Calculated properties

[r²SCAN] amorphous oxide with a metal composition of In:Ga:Zn = 2:1:3, O atom (bonded to 3 In and 1 Ga; 2.73 Å from the defect) at an O vacancy holding one H (charge +1; as H on metal; the missing O was bonded to 2 In, 1 Ga and 1 Zn; nearest metals Ga at 1.7 Å, In at 2.2 Å, In at 2.5 Å, Zn at 2.5 Å and Ga at 3.2 Å) (remark: such values missed their lab check; a learned potential made the glass): C_Q (e²qQ/h) of ¹⁷O = 3.85 MHz, EFG asymmetry parameter η = 0.67
[r²SCAN] amorphous In-Ga-O with In:Ga = 3:1, O atom (bonded to 3 In and 1 Ga; 3.91 Å from the defect) at an O vacancy holding one H (charge +1; as H on metal; the missing O was bonded to 3 In and 1 Ga; nearest metals Ga at 2.0 Å, In at 2.1 Å, In at 2.2 Å, In at 2.4 Å and In at 3.6 Å) (remark: such values missed their lab check; a learned potential made the glass): C_Q (e²qQ/h) of ¹⁷O = 1.97 MHz, EFG asymmetry parameter η = 0.89
[LAK on r²SCAN geometries] amorphous Ga2O3, O atom (bonded to 3 Ga; 2.38 Å from the defect) at an O vacancy holding one H (charge -1; as H on metal; the missing O was bonded to 3 Ga; nearest metals Ga at 1.5 Å, Ga at 1.7 Å, Ga at 2.0 Å, Ga at 3.1 Å and Ga at 3.3 Å) (remark: such values missed their lab check; a learned potential made the glass; metals trap two of the electrons): C_Q (e²qQ/h) of ¹⁷O = 5.23 MHz
[r²SCAN with semicore states] amorphous oxide with a metal composition of In:Ga:Zn = 2:1:2, O atom (bonded to 1 In, 1 Ga and 1 Zn at 1.86 to 2.17 Å), quenched structure 5, no defects (remark: such values missed their lab check; a learned potential made the glass): C_Q (e²qQ/h) of ¹⁷O = 4.43 MHz
[r²SCAN] amorphous Ga-Zn-O with Ga:Zn = 2:1, O atom (bonded to 3 Ga; to 2 Ga and 1 Zn without the defect; 3.74 Å from the defect) at an O vacancy (charge +2; the missing O was bonded to 2 Ga and 1 Zn; nearest metals Ga at 2.3 Å, Ga at 2.5 Å, Ga at 2.6 Å, Zn at 3.1 Å and Ga at 3.4 Å) (remark: such values missed their lab check; a learned potential made the glass): C_Q (e²qQ/h) of ¹⁷O = -4.90 MHz, EFG asymmetry parameter η = 0.62
[HSE06 on r²SCAN geometries] amorphous oxide with a metal composition of In:Ga:Zn = 1:3:2, O atom (neighbours Ga at 1.93 Å (which has 5 O), Ga at 1.99 Å (5 O), Ga at 2.03 Å (4 O), In at 2.28 Å (5 O); 2.35 Å from the defect) at an O vacancy (charge 0; the missing O was bonded to 1 In and 2 Ga; nearest metals Ga at 1.6 Å, Ga at 1.8 Å, In at 2.5 Å, Ga at 3.0 Å and Zn at 3.2 Å) (remark: such values missed their lab check; a learned potential made the glass): C_Q (e²qQ/h) of ¹⁷O = -2.07 MHz, EFG asymmetry parameter η = 0.54
[LAK on r²SCAN geometries] amorphous In-Ga-O with In:Ga = 2:1, O atom (bonded to 3 In and 1 Ga; 2.99 Å from the defect) at an O vacancy holding one H (charge +1; as H on metal; the missing O was bonded to 2 In and 2 Ga; nearest metals Ga at 2.0 Å, In at 2.0 Å, In at 2.2 Å, Ga at 2.5 Å and Ga at 3.7 Å) (remark: such values missed their lab check; a learned potential made the glass): C_Q (e²qQ/h) of ¹⁷O = 1.80 MHz
[r²SCAN] amorphous Ga-Zn-O with Ga:Zn = 1:1, O atom (bonded to 1 Ga and 2 Zn; 2.40 Å from the defect) at an O vacancy holding two H (charge 0; as two H on metals; the missing O was bonded to 2 Ga and 1 Zn; nearest metals Ga at 1.8 Å, Ga at 1.9 Å, Zn at 2.4 Å, Zn at 2.6 Å and Ga at 3.4 Å) (remark: such values missed their lab check; a learned potential made the glass; includes a lasting rearrangement of the glass): C_Q (e²qQ/h) of ¹⁷O = 3.34 MHz, EFG asymmetry parameter η = 0.85
[HSE06 on r²SCAN geometries] amorphous oxide with a metal composition of In:Ga:Zn = 4:1:1, O atom (bonded to 2 In and 1 Ga; 2.84 Å from the defect) at interstitial H (charge -1; as H on metal; nearest metals Zn at 1.7 Å, In at 1.8 Å, Ga at 2.8 Å, In at 3.3 Å and In at 3.4 Å) (remark: such values missed their lab check; a learned potential made the glass; usually not the lowest form at this charge): C_Q (e²qQ/h) of ¹⁷O = 4.95 MHz
[LAK on r²SCAN geometries] amorphous oxide with a metal composition of In:Ga:Zn = 1:2:1, O atom (bonded to 2 Ga and 1 Zn at 1.84 to 2.02 Å), quenched structure 6, no defects (remark: such values missed their lab check; a learned potential made the glass): C_Q (e²qQ/h) of ¹⁷O = 3.91 MHz
[r²SCAN with semicore states] amorphous In-Zn oxide (In:Zn = 1:5), O atom (bonded to 1 In and 4 Zn at 2.04 to 2.44 Å), defect-free, quenched sample 3 (remark: such values missed their lab check; a learned potential made the glass): C_Q (e²qQ/h) of ¹⁷O = -3.95 MHz
[r²SCAN] amorphous In-Ga-O with In:Ga = 1:2, O atom (bonded to 2 In and 2 Ga; 3.66 Å from the defect) at interstitial H (charge +1; as a hydroxyl; nearest metals Ga at 2.5 Å, Ga at 2.7 Å, Ga at 2.7 Å, In at 2.7 Å and Ga at 3.3 Å) (remark: such values missed their lab check; a learned potential made the glass): C_Q (e²qQ/h) of ¹⁷O = 4.59 MHz, EFG asymmetry parameter η = 0.47